1. corundum V2O3 (R-3c), -1.2% uniaxial strain along [0001]: PBEsol (remark: doubtful) average DOS within approximately ±0.2 eV of the Fermi level 0.316 states/eV per atom, spin polarization near EF 32.47 %
2. SbB3N4 (Pmm2), on the lattice of AlB3N4: PBE+D3(BJ) average DOS within approximately ±0.2 eV of the Fermi level 0.343 states/eV per atom
3. Zr2CN (R-3m, No. 166): PBE average DOS within approximately ±0.2 eV of the Fermi level 0.258 states/eV per atom, average Fermi velocity 8.030 10⁵ m/s
4. cadmium tin diphosphide (R3m, No. 160), +1.5% axial strain along [0001] at fixed cross-section: PBE average DOS within approximately ±0.2 eV of the Fermi level 0.157 states/eV per atom, average Fermi velocity 3.167 10⁵ m/s, energy difference ΔE with respect to the unstrained lattice 1.699 meV per atom, uniaxial stress (tension positive) 1.300 GPa
5. LaRu3Si2 (P6/mmm): PBEsol average DOS within approximately ±0.2 eV of the Fermi level 0.930 states/eV per atom
6. Mg2Tl3As3 (P4mm): LDA (remark: doubtful) average DOS within approximately ±0.2 eV of the Fermi level 0.366 states/eV per atom
7. CuNi (P-6m2, No. 187): LDA (VWN) (remark: doubtful) average DOS within approximately ±0.2 eV of the Fermi level 0.827 states/eV per atom
8. HgMnTe2 (P-3m1, No. 164): r2SCAN average DOS within approximately ±0.2 eV of the Fermi level 0.342 states/eV per atom, average Fermi velocity 4.458 10⁵ m/s, spin polarization near EF 67.83 %, largest single-site spin moment (m_max) 3.545 μ_B
9. BAlAsSb (R3m, No. 160), at p = 4 GPa: PBE average DOS within approximately ±0.2 eV of the Fermi level 0.330 states/eV per atom
10. W2Ta3 (Fmmm, No. 69), uniaxially strained by -2% along [100]: PBEsol average DOS within approximately ±0.2 eV of the Fermi level 0.819 states/eV per atom, energy difference ΔE with respect to the unstrained lattice 5.692 meV per atom, uniaxial stress (tension positive) -5.169 GPa
11. Ta3W2Pt5 (P4/mmm, No. 123), ε_biax = -2.25% in the (001) plane, all other strains zero: TPSS average DOS within approximately ±0.2 eV of the Fermi level 0.665 states/eV per atom
12. KCuMoN2 (P-4m2, No. 115): BLYP average DOS within approximately ±0.2 eV of the Fermi level 0.574 states/eV per atom
13. HfC (P63/mmc): LDA average DOS within approximately ±0.2 eV of the Fermi level 0.092 states/eV per atom
14. BaCd (Pm-3m, No. 221): LDA average DOS within approximately ±0.2 eV of the Fermi level 0.751 states/eV per atom, average Fermi velocity 5.958 10⁵ m/s
15. Ca2TiNiO6 (P4/mmm): LDA (remark: doubtful) average DOS within approximately ±0.2 eV of the Fermi level 0.382 states/eV per atom
16. CuScSbCl (R3m): vdW-DF (remark: doubtful) average DOS within approximately ±0.2 eV of the Fermi level 0.333 states/eV per atom